First-principles data

Within r2SCAN, Al₄Ag (R3̄m) (-2.4% uniaxial strain along [1-100]) is found to have a mean atomic volume of 16.0 Å^3/atom.
Within SevenNet-0 (machine-learned potential), Al₄MoNb₃ (P1̄) is found to have a polycrystalline shear modulus in the Voigt-Reuss-Hill approximation of 15.18 GPa, a VRH Young's modulus of 43.64 GPa, a Γ-point frequency of the computational cell's topmost phonon branch of 295.4 1/cm, a relative energy E_rel (reference: I4mm ordering) of 1.402 meV atom⁻¹, a Poisson's ratio νH in the Hill approximation of 0.438 and an aggregate compressional wave velocity VP of 4.757 km/s.
Within HSE06, SrRbCl₃ (R3̄) is found to have a calculated minimum direct energy gap of 6.589 eV.
Within PET-OMat-S (machine-learned potential), Ga₃InSbAs₃ (P3m1) (remark: without LO-TO splitting) is found to have a highest optical phonon frequency at Γ of 241 1/cm.